| Formula | Space group | Functional | Result |
|---|---|---|---|
| CuMn$_{5}$(PO$_{4}$)$_{4}$ | #4 | HSE06 | calculated least direct gap 2.24 eV |
| Si7C | P-43m | HSE06 | calculated least direct gap 0.57 eV; calculated band gap with spin-orbit coupling 0.19 eV; calculated least direct gap with spin-orbit coupling 0.55 eV |
| GdYS$_{3}$ | #62 | r2SCAN | calculated least direct gap 1.15 eV |
| CaMgAsI | #166 | HSE06 | calculated least direct gap 3.23 eV; calculated band gap with spin-orbit coupling 2.38 eV; calculated least direct gap with spin-orbit coupling 3.13 eV |